Simulation summary

HSE06 on r2SCAN+rVV10 geometries gives a slab model of the monoclinic Hf0.5Zr0.5O2 (010) surface (P21/c, free-standing, 6 cation layers) (hafnium and zirconium occupying alternate planes, 3 H2O added to each face of the 27 Å² cell) (remark: not checked against measurements; some molecules are loosely bound and turn easily; sensitive to the arrangement of H; the k-mesh can miss a band edge) an electron affinity from the bulk band edge for the surface with the higher vacuum level of 1.19 eV and an electron affinity from the bulk CBM at the surface with the lower vacuum level of 1.11 eV.